| crystal | space group | system | method | remark | harmonic average of the effective mass of holes over crystal directions [m_0] |
|---|---|---|---|---|---|
| LuInTa2O8 | P2 | +1.5% biaxial strain in the (001) plane | r2SCAN | doubtful | 1.661 |